Computed values

crystal & space group & functional & result \\
\hline
BaCr₂La₂O₉Ti & Cmmm, No. 65 & r2SCAN+U & incompressibility 191 GPa \\
AuO₂RbTl₂ & Pnnm, No. 58 & r2SCAN+rVV10 shifted to the HSE06 gap & index of refraction along a at a wavelength of 589 nm 2.47; refractive index nb at 589 nm 2.60; RI at 589 nm (along c) 2.82 \\
AgCsK₂O₂ & I4/mmm, No. 139 & r2SCAN+rVV10 shifted to the HSE06 gap & static index of refraction (electronic only) 1.89; electronic dielectric constant 3.57; refractive index at 589 nm 1.97; zero-frequency electronic birefringence Δn(0) 0.171; birefringence value (Δn) at λ = 589 nm 0.216; Abbe number (νd) 14 \\
BiCe₂Se₆Tl₃ & C2/m, No. 12 & r2SCAN+rVV10 & energy above the hull (EAH) 3 meV atom⁻¹; cohesive energy Ec 4.09 eV/atom; mass density 7.15 g/cm³; DFT+SOC formation energy -1.154 eV/atom \\
Cr₄Cu₃S₈ & R3m, No. 160 & DFT (r2SCAN) & PDOS(EF) of copper 3d orbitals per eV per atom of Cu 0.45; PDOS(EF) of chromium 3d orbitals per eV per atom of Cr 0.26; PDOS(EF) of sulfur 3p orbitals per eV per atom of S 0.33 \\
IrNSr & P4₂/mmc, No. 131 & DFT (r2SCAN) & magnitude of e²qQ/h at the N site 2.35 MHz; highest nuclear quadrupole resonance frequency of nitrogen 1.78 MHz \\
Sc2AgZn6 & P6/mmm & DFT (r2SCAN) & nearest-neighbour spacing d(Zn–Zn) 2.48 Å; minimum Ag–Zn interatomic distance 2.91 Å; minimum Sc–Zn interatomic distance 2.94 Å \\
AlMoW₃ & C2/m, No. 12 & DFT (r2SCAN) & DOS(EF) (with SOC) 0.50 per eV per atom \\